Task: estimate the DFT (r2SCAN) result for the (110) Pd₂Sc₃Mg surface in P4/mmm (4.7 Å thick film).
Answer: E_surf 1.21 J/m2

Task: estimate the DFT (LDA) result for Nb3Te5 in P1.
Answer: theoretical occupied-unoccupied gap 0.000 eV

Q: What does hybrid DFT (HSE06) give for the (11-20) surface of Ni7Cu2 in P-31m (8.5 Å film)?
A: The theoretical electronic band gap is 0.00 eV.

Q: What does DFT-PBEsol give for neutral V_Ca in Rh₂CaGe₂ in I4/mmm (25 atoms per supercell)?
A: The average DOS within approximately ±0.4 eV of the Fermi level is 0.361 states/eV per atom.

Q: What does SOGGA give for the (010) ZnNi₂ScY surface in Imm2 (10.4 Å thick film) (remark: doubtful: it includes the strain energy of another functional's geometry)?
A: The E_surf is 1.74 J/m2.

Q: What does DFT-PBEsol give for neutral V_N (next to 3 Sc and 1 Sn) in SnZnSc₂N₄ in Pm (32-atom host supercell, chemical potentials taken from the elemental phases)?
A: The energy of formation is 2.73 eV.

Task: estimate the DFT (r2SCAN) result for neutral Se_Te (site 4 of 5) in ordered Sb₂Se₀.₅Te₂.₅ in Imm2 (30 atoms per supercell).
Answer: mean radial displacement of the defect's first coordination shell (positive outward) -0.044 Å and maximum atomic displacement in the host lattice 0.310 Å

Task: estimate the HISS+SOC result for Na₂CsH₂F in Immm.
Answer: me* 0.54 m0

Task: estimate the DFT (r2SCAN) result for Li₂H₂Zn₂C₂SeO₇ in Pm (intermediate pair).
Answer: binding energy Eb of the defect pair (negative for attraction) 0.275 eV

Task: estimate the hybrid DFT (HSE06) result for In₄Ir₆Sc₃Zr in Pm (remark: doubtful: it includes the strain energy of another functional's geometry).
Answer: excess enthalpy over a mechanical mixture of R3m Sc₂Ir₃In₂ and R3m Zr₂Ir₃In₂ 3.532 meV atom⁻¹

Q: What does DFT (r2SCAN) give for the (100) CaCs₂I₄ surface in I4/mmm (9.1 Å thick film)?
A: The E_vac − E_CBM is 1.37 eV.

Task: estimate the DFT-PBEsol result for the (001) Ti₂NiO₅ surface in Cmcm (14.8 Å thick film).
Answer: total magnetic moment per atom 0.25 μB/atom

Task: estimate the GAM result for Rh₄Cr₃ in C2/m.
Answer: average DOS within approximately ±0.4 eV of the Fermi level 1.282 states/eV per atom

Q: What does DFT (r2SCAN) give for the (100) Zn₄CuIr₃ surface in I4/mmm (8.4 Å thick film)?
A: The work function φ is 4.80 eV.

Task: estimate the PET-MAD-S 1.6 (machine-learned potential) result for In₄IrCu in P4/mmm.
Answer: compression modulus 89 GPa

Task: estimate the hybrid DFT (HSE06) result for MnHf₂B₂ in P4/mbm.
Answer: average DOS within approximately ±0.4 eV of the Fermi level 0.259 states/eV per atom

Q: What does PBEsol+SOC give for the (110) surface of Fe3RhCo2 in P4/mmm (4.0 Å film)?
A: The E_surf is 2.42 J/m2.

Q: What does HSE12s give for neutral As_Ga (site 2 of 3) in Ga₃In₃N₄As₂ in P3m1 (36 atoms per supercell)?
A: The average DOS within approximately ±0.4 eV of the Fermi level is 0.096 states/eV per atom.

Q: What does DFT (LDA) give for Zn₂La₃ in I4/mmm (remark: doubtful: it includes the strain energy of another functional's geometry)?
A: The heat of formation is -0.21 eV per atom.

Q: What does PET-OMat-S (machine-learned potential) give for YLaNa₂Te₄ in P2/m?
A: The cell volume per atom is 33.7 Å³/atom.

Task: estimate the SevenNet-0 (machine-learned potential) result for Cs2OsO2F4 in C2/m.
Answer: compression modulus 18 GPa

Q: What does DFT-PBEsol give for Pb₆STe₄Se in Cm?
A: The heat of formation is -0.41 eV per atom.

Task: estimate the DFT (r2SCAN) result for ordered AgCl₀.₅Br₀.₅ in I-42d.
Answer: cell volume per atom 28.5 Å³/atom

Q: What does DFT (LDA) give for neutral Hᵢ in Sn₂ScLa₉ in P4/mmm (24 atoms per supercell)?
A: The average DOS within approximately ±0.4 eV of the Fermi level is 1.219 states/eV per atom.